First-principles data

r²SCAN predicts that MgLa2SiO6 (I4/m) (-2.4% biaxial strain in the (001) plane) (remark: without LO-TO splitting) has a maximum zone-center phonon frequency (no LO-TO splitting) of 809 cm-1.
LDA gives LiYPtSn (F-43m) (remark: without LO-TO splitting) a maximum zone-center phonon frequency (no LO-TO splitting) of 336 cm-1.
PBEsol predicts that In4Ga2P3As3 (P3m1) (external pressure of 4 GPa) (remark: without LO-TO splitting) has a maximum zone-center phonon frequency (no LO-TO splitting) of 380 cm-1.
PET-OMat-S (machine-learned potential) gives RbF2 (I4/mmm) (at the lattice parameters of CsF2) (remark: doubtful: it relaxed to a cell whose proportions differ from the given one's by over 8%; without LO-TO splitting) a maximum zone-center phonon frequency (no LO-TO splitting) of 423 cm-1.
HSE06 predicts that Zr3TaC2N2 (R-3m) (remark: without LO-TO splitting) has a maximum zone-center phonon frequency (no LO-TO splitting) of 667 cm-1.
PET-OMat-S (machine-learned potential) gives La2CuNiSb2 (P-6m2) (remark: without LO-TO splitting) a maximum zone-center phonon frequency (no LO-TO splitting) of 207 cm-1.
r²SCAN predicts that NbTiSi (I4/mmm) (remark: without LO-TO splitting) has a maximum zone-center phonon frequency (no LO-TO splitting) of 401 cm-1.
PBEsol predicts that K3In2GaO6 (C2/m) (remark: without LO-TO splitting) has a maximum zone-center phonon frequency (no LO-TO splitting) of 495 cm-1.
r2SCAN+D3(BJ) predicts that TaZr2S6 (P-3m1) (remark: without LO-TO splitting) has a maximum zone-center phonon frequency (no LO-TO splitting) of 372 cm-1.
PBEsol gives NbW4RuC6 (P-6m2) (remark: without LO-TO splitting) a maximum zone-center phonon frequency (no LO-TO splitting) of 750 cm-1.
r²SCAN predicts that dihafnium sulfide (P63/mmc) (remark: without LO-TO splitting) has a maximum zone-center phonon frequency (no LO-TO splitting) of 317 cm-1.
MACE-MPA-0 (machine-learned potential) predicts that MnSiO3 (R-3) (remark: without LO-TO splitting) has a maximum zone-center phonon frequency (no LO-TO splitting) of 738 cm-1.
LDA predicts that δ′-niobium mononitride (+0.8% [0001] uniaxial strain) (remark: without LO-TO splitting) has a maximum zone-center phonon frequency (no LO-TO splitting) of 668 cm-1.
PET-OMat-S (machine-learned potential) gives half-Heusler TiPdGe ((110) biaxial strain, ε = -1.5%) (remark: without LO-TO splitting) a maximum zone-center phonon frequency (no LO-TO splitting) of 254 cm-1.
r²SCAN predicts that B4PAsSb2 (Pmm2) (external pressure of 6 GPa) (remark: without LO-TO splitting) has a maximum zone-center phonon frequency (no LO-TO splitting) of 739 cm-1.
SevenNet-l3i5 (machine-learned potential) predicts that InGaAl4N3P3 (Cm) (-3% [100] uniaxial strain) (remark: without LO-TO splitting) has a maximum zone-center phonon frequency (no LO-TO splitting) of 612 cm-1.